| compound | space group | functional | remark | mean carrier speed at the Fermi energy [10⁵ m/s] |
|---|---|---|---|---|
| Cu3Au-type Ni3Pt | - | PBEsol | doubtful | 2.361 |
| MgLu | P-6m2 | PBE | - | 3.450 |
| MoCo | P4/mmm | rVV10 | - | 5.434 |
| InP (indium monophosphide) | P4/nmm | LDA (VWN) | - | 3.894 |